First-principles data

crystal; symmetry; theory; remark; elastic stiffness constant C11 [GPa]; elastic stiffness constant C12 [GPa]; elastic stiffness constant C13 [GPa]; elastic stiffness constant C33 [GPa]; elastic stiffness constant C44 [GPa]
LaScO3; P3m1, #156; PBE; doubtful: the cell is unstable against strain in DFT; 181.8; 135.1; 63.68; 110.4; 54.20